Computed values

PBEsol run on KYO2 (P63/mmc), at 10 GPa finished: lattice constant a = 3.344 Å, lattice constant c = 11.83 Å, density = 4.636 g/cm³, mean distance to the nearest neighbour = 2.346 Å